DFT results

compound & space group & method & result \\
\hline
NaTa7Nb2C9 & P4/mmm & r2SCAN meta-GGA & density 11.48 g/cm³; energy above competing phases 68 meV/atom; cohesive energy 7.86 eV/atom; states at Fermi level 0.28 per eV per atom \\
orthorhombic BrMgPZn & Pna2$_1$, orthorhombic & HSE06 hybrid DFT & calculated least direct gap 3.66 eV; calculated band gap with spin-orbit coupling 3.65 eV; density 2.86 g/cm³; energy above competing phases 96 meV/atom \\
hexagonal LaZr$_{35}$ & P6/mmm, hexagonal & r2SCAN meta-GGA & calculated band gap 0.0 eV \\
orthorhombic Ac$_3$P$_2$Sb & Immm, orthorhombic & HSE06 hybrid DFT & calculated least direct gap 0.52 eV; calculated band gap with spin-orbit coupling 0.00 eV \\